Simulation summary

1L-MoSe2/1L-WSe2/1L-MoSe2 (AbA BaB AbA), stacking sequence read from the bottom up, capital letters denote anions, lattice-matched by strain
functional: rev-vdW-DF2 with spin-orbit coupling
remark: not checked against measurements
layer-resolved CBM weight (layer 2, numbered bottom to top): 40 %
layer-resolved CBM weight (layer 3, numbered bottom to top): 30 %